Calculated properties

* Ta$_4$N$_3$ (space group I4/mmm, tetragonal), point defect $\mathrm{Fe_{N}}$, ordered-vacancy NaCl-type structure, most stable of the symmetry-inequivalent sites: DFT (r2SCAN) Bader charge on Fe -1.75 e, Fe magnetic moment 0 Bohr magnetons, trace of the relaxation volume tensor 10.8 Å³, nearest Fe–Ta separation 2.25 angstrom
* a single Cr adatom on Rh(111): r2SCAN+rVV10 (remark: this method missed its lab check on barriers; functionals disagree on its spin; the slab's magnetism may be an artefact) adatom migration barrier for hopping in the most favourable direction 0.105 eV
* the reaction CO2* → CO* + O* on Si-terminated Mo3Si(110) precovered with 3.0 CO per nm², 1.35 nm² cell: optB88-vdW//rev-vdW-DF2 (remark: the same calculation in rev-vdW-DF2 missed its lab check on clean surfaces' barriers; any barrier to entering the layer is left out) apparent activation energy relative to the gas-phase reactant -0.13 eV
* reaction Ni(tmeda)(C2H5)Cl* → Ni(tmeda)(C2H4)Cl* + H* on Ni(111), tmeda: tetramethylethylenediamine: RPBE//rev-vdW-DF2 (remark: this method puts whole depositions too far uphill) energy change of the surface reaction, each species adsorbed on its own -0.10 eV
* amorphous ternary oxide containing gallium and zinc in a mole ratio of 2 to 1, O atom (neighbours Ga at 1.82 Å (which has 4 O), Ga at 1.85 Å (4 O), Zn at 2.07 Å (5 O); 2.41 Å from the defect) at an O vacancy with one H 2.2 Å away (charge -1; as H on metal; the missing O was bonded to 2 Ga and 1 Zn; the metals nearest to the vacant site are Ga at 1.2 Å, Zn at 1.9 Å, Ga at 2.4 Å, Ga at 2.7 Å and Zn at 3.1 Å): DFT (r2SCAN) (remark: not checked against measurements; a learned potential made the glass; metals trap two of the electrons; without the cell's charged background, about 0.2 eV higher per unit of positive charge; with the core hole its sign may differ) O 1s binding energy shift in the initial-state approximation, relative to the O mean in the pristine film -0.45 eV, defect-induced initial-state shift in the O 1s binding energy of the same atom -1.02 eV
* amorphous In-Zn oxide (In:Zn = 2:1), In atom (bonded to 6 O at 2.13 to 2.35 Å) (the higher in coupling of 2 such), defect-free, quenched sample 3: r2SCAN with semicore states (remark: such values missed their lab check, which had only other elements; a learned potential made the glass) ¹¹⁵In quadrupolar coupling constant C_Q -92 MHz
* Mn_Ti substitutional defect at the (131) twin boundary in C54-type TiSi$_2$, 1 solute atom per 0.73 nm², axes chosen with a < b < c: RPBE (remark: not checked against measurements) Rice-Wang change in work of separation per solute atom, solute left in its as-cleaved position (negative if embrittling) -0.26 eV
* the aqueous oxidation of the Si-Si bond of Si(OH)3-Si(SiH3)(GeH3)2 (a cluster model of SiGe) by peracetic acid, 3 further explicit waters, etchant at 1 mol/L, multistep oxidation: ωB97M-V/C-PCM//B3LYP-D4 (remark: this method missed its lab check) G$_{rel}$ of the reactant complex (RC) at 25 °C, with the infinitely separated reactants set to zero 28.5 kJ/mol, Gibbs free energy of the first transition state (Si-O bond formation and H transfer) relative to the separated reactants at 25 °C 77.9 kJ/mol, relative Gibbs energy of intermediate 1 (adduct, 25 °C, separated reactants = 0) 66.6 kJ/mol, Gibbs free energy of the second intermediate (adduct) relative to the separated reactants at 25 °C 53.5 kJ/mol, TS3 ΔG relative to infinitely separated reactants, Si-O bond formation, Si-Si bond cleavage, O-O bond cleavage and H transfer, 25 °C 80.5 kJ/mol, Gibbs energy ΔG of the post-reactive complex relative to the reactants at infinite separation (25 °C) -495.3 kJ/mol
* α-cristobalite SiO$_2$(101) surface with 4.9 single silanol groups/nm², reaction O-InEt2* + NH3 → O-InEt(NH2)* + C2H6 (co-reactant's ligand exchange; following O-H* + InEt3 → O-InEt2* + C2H6; the grafted In is bonded to one O and one OH of the surface), in-plane supercell area of 1.63 nm²: HSE06-D3(BJ)//r2SCAN+rVV10 with a ωB97M-V cluster correction (remark: r2SCAN+rVV10 missed its lab check on barriers; a lower path may exist) E$_a$ (from the adsorbed state) 1.29 eV, relative energy of the TS (separated reactants = 0) 0.49 eV, transition-state energy relative to the adsorbed products 1.29 eV
* reaction Ru(C6H6)(chd)* → Ru(cyclo[CH2CHCHCHCHCH])(C6H6)* + H* on Ru(10-15) precovered with 5.9 O per nm², 1.69 nm² cell, chd: 1,3-cyclohexadiene: harmonic transition-state theory on rev-vdW-DF2 (remark: this method missed its lab check on clean surfaces' barriers; the layer rearranges into a higher form than its reference, and a lower one may exist; an adsorbate's ring lies on the surface, and has nearly left its metal; the barrier may be far too high, as the path may not begin at the reactant's lowest pose; the search may have missed a lower arrangement of the layer; the barrier may be too low, as DFT didn't follow the whole path; may be too fast, as any rise to the separated fragments isn't counted) log10 of the forward rate coefficient in s⁻¹ at 200 °C 9.2, log10 of the forward rate coefficient in s⁻¹ at 300 °C 10.0, log10 of the forward rate coefficient in s⁻¹ at 400 °C 10.6
* bare 4H-SiC(11-20), surface Si atom (bonded to 3 C, and to N of the adsorbate; level with the adsorbate-free surface's top heavy atom; one of 3 alike) beside intact adsorbed Hf(NMe2)4, coverage 0.93 per nm²: r2SCAN on r2SCAN+rVV10 geometries (remark: partly dissociated, with a bond stretched by over 18%) ground-state Bader charge of Si 2.81 e, QTAIM charge of Si in the presence of the core hole, including the hole's charge 1.98 e, initial-state Si 2p3/2 CLS range over like atoms (max − min) 0.33 eV
* ScF$_3$(s) (space group Pm-3m), etch reaction ScF3(s) + N2H4(g) → ScF3(N2H4)(g): ωB97M-V//r2SCAN+rVV10 (remark: only r2SCAN+rVV10 has a lab check's verdict) overall reaction energy, normalized per atom removed 2.27 eV
* intermediate of the gas-phase ligand exchange Si(CH3)3(N(CH3)2) + SiCl(CH3)3 → SiCl(CH3)2(N(CH3)2) + Si(CH3)4, singlet, whose only reacting bonds are the old Si-C and the new Si-C: r2SCAN-D4//ωB97X-D3(BJ) (remark: not checked against measurements) H − H(separated reactants) at 298 K 171.1 kJ/mol
* the reaction HCl* → Cl* + H* on Si-terminated PtSi(011) (axes b < a < c) precovered with 7.6 Pt per nm², 1.58 nm² cell: harmonic transition-state theory on rev-vdW-DF2 (remark: this method missed its lab check on clean surfaces' barriers; an adsorbed state may be short-lived; the layer has a lower arrangement that the search missed; the saddle has no imaginary mode on a rigid slab) log10 of the forward rate coefficient in s⁻¹ at 200 °C 11.8, log10 of the forward rate coefficient in s⁻¹ at 300 °C 11.9, log10 of the forward rate coefficient in s⁻¹ at 400 °C 11.9
* amorphous ternary oxide containing gallium and zinc in a mole ratio of 1 to 2, Zn atom (neighbours O at 1.90, 1.95 and 2.02 Å; H at 1.66 Å; nearest metal Zn at 2.81 Å; 1.66 Å from the defect) at an O vacancy holding one H (charge +1; as H on metal; the missing O was bonded to 4 Zn; nearest metals Zn at 1.7 Å, Zn at 2.0 Å, Zn at 2.2 Å, Zn at 2.7 Å and Zn at 3.2 Å): HSE06 on r2SCAN geometries (remark: such values missed their lab check; a learned potential made the glass) ⁶⁷Zn NQCC (C_Q) 19.9 MHz, asymmetry parameter of the nuclear quadrupole interaction 0.56
* H diffusion along the Ir(111)/N-terminated WC-type TaN(0001) coincidence interface, lattices matched 16:13 by surface cells, in-plane rotation 13.9°, TaN lattice strained to fit by 2.7% and 2.7%: DFT (r2SCAN) (remark: this method missed its lab check; an idealized interface) sum of migration energy along [-101] and any defect formation energy 1.12 eV, sum of migration energy along [1-21] and any defect formation energy 1.12 eV, activation energy in the easiest direction minus the bulk value 0.82 eV, Q$_{gb}$ − Q$_v$ + E$_{seg}$ (minimum over directions, E$_{seg}$ < 0 for segregation) -0.66 eV